Simulation summary

## CdHgOSe [Pca21]
HSE06 hybrid DFT results
remark: doubtful
computed E_g: 0.25 eV

## Al4GaCu7 [P-1], neutral point defect Va_Al (next to 3 Al, 8 Cu and 1 Ga), simulation box of 24 atoms
HISS results
remark: doubtful
near-Fermi-level density of states (DOS, window half-width ≈ 0.4 eV): 0.184 states/eV per atom

## GaKTe2 [I-42d]
M06-SX results
computed E_g: 2.24 eV

## CoIr2Mo [I4/mmm]
DFT (PBEsol) results
longitudinal wave velocity of the polycrystalline aggregate: 5.731 km s⁻¹
aggregate shear-wave velocity V_S: 3.234 km s⁻¹
Debye temperature Θ_D from the average sound velocity: 450.5 K

## GaFeCsF6 [P312]
DFT (PBEsol) results
single-crystal elastic constant C44: 10.78 GPa
largest local magnetic moment (spin contribution): 3.529 μ_B
Poisson's ratio (Hill): 0.368
longitudinal wave velocity of the polycrystalline aggregate: 3.571 km s⁻¹
aggregate shear-wave velocity V_S: 1.631 km s⁻¹
Debye temperature Θ_D from the average sound velocity: 209.4 K

## (10-11)-oriented ZrMgO3 surface [R-3], 8.8 Å thin film
DFT (PBEsol) results
CBM depth below vacuum: 2.60 eV

## GaLa [C2/c], point defect Pb_Ga, substitution level 1/14
mBEEF results
near-Fermi-level density of states (DOS, window half-width ≈ 0.4 eV): 0.898 states/eV per atom

## AlPd14Hf [P4/mmm], neutral point defect Va_Pd (site 5 of 5), simulation box of 32 atoms
HSE06 hybrid DFT results
near-Fermi-level density of states (DOS, window half-width ≈ 0.4 eV): 0.566 states/eV per atom